crystal & symmetry & theory & result \\
\hline
CuCrTeO6 & P42nm & r2SCAN+U & density ρ 6.07 g/cm3; energy above the lowest-energy combination of other phases 48 meV atom⁻¹; density of states at the Fermi level 0.22 per eV per atom \\
Cs3Mo2N5 & I41 & DFT (r2SCAN) & density ρ 4.77 g/cm3; energy above the lowest-energy combination of other phases 27 meV atom⁻¹; cohesive energy per atom 4.28 eV/atom \\